Simulation summary

compound & symmetry & method & G [GPa] & Young's modulus E [GPa] & Poisson's ratio & crystallographic density Dx [g cm⁻³] & bulk modulus B [GPa] & A^U \\
\hline
Ba3Bi2O6 & I4/mmm & r²SCAN & 32.4 & 85.4 & 0.32 & 7.23 & 77.5 & 2.4 \\
La3Ni7Ga2 & R-3m & r²SCAN & 41.9 & 112 & 0.33 & 8.39 & 112 & 0.42 \\
LiPd2Tl & I4/mmm & r²SCAN & 36.9 & 99.3 & 0.34 & 10.9 & 106 & 0.98 \\
Li5Fe5Si7O24 & P1 & r2SCAN+U & 27.6 & 70.8 & 0.28 & 2.65 & 53.8 & 0.65 \\